DFT results

According to r2SCAN-D4//ωB97X-D3(BJ), the gas-phase ion-pair formation e⁻ + triaz → (CH3)2CHNN⁻ (as loosely held pieces) + NiPr⁺ (rearranged) + e⁻ (parent molecule: the neutral radical of the 1,3-diisopropyltriazenido ligand) (remark: not checked against measurements) has a thermochemical threshold energy at 0 K of 7.55 eV.
According to r2SCAN+rVV10 on rescaled rev-vdW-DF2 geometries, outward nitrogen transport at the (10-10)-oriented ruthenium surface (1.4 N atoms/nm², from the lowest-energy site at a depth of 2.15–4.3 Å to the lowest-energy site within 2.15 Å below the surface) has an overall barrier (without zero-point energy) of 1.30 eV.